ordered Hf0.5Zr0.5O2 (Pc, #7), Al_Zr-N_O associate, polar orthorhombic phase, Hf and Zr in alternate (001) planes, charge +3, spin 1/2, on the O site with 1 Hf and 2 Zr at a mean 2.11 Å, about C1 symmetry, nucleus: Hf with 7 O at 2.06 to 2.30 Å, 3.1 Å from the atom with the most spin / hybrid DFT (HSE06) (remark: the isotropic part lacks core polarization) / isotropic ¹⁷⁷Hf hyperfine coupling a: 19.9 MHz / axial ¹⁷⁷Hf hyperfine coupling b (A∥ = a + 2b): 2.80 MHz
monoclinic HfO2 (P2_1/c, #14), F_O-Nb_Hf associate, charge -1, spin 1/2, on the O site with 3 Hf at a mean 2.08 Å, about C1 symmetry, nucleus: Hf with 6 O at 2.04 to 2.20 Å and 1 F at 2.22 Å, 3.58 Å from the atom with the most spin / DD-PBE0 on HSE06 geometries (remark: hardly checked against measurements for such a metal; this charge is never the stable one; the isotropic part lacks core polarization) / isotropic ¹⁷⁷Hf hyperfine coupling a: 6.53 MHz / axial ¹⁷⁷Hf hyperfine coupling b (A∥ = a + 2b): 0.25 MHz